rhombohedral molybdenum oxide Mo$_2$O$_3$ (R$\bar{3}$c, No. 167); r2SCAN+DMFT on the frontier bands at 600 K; instantaneous local moment along one axis by DMFT on the frontier bands: 2.81 μB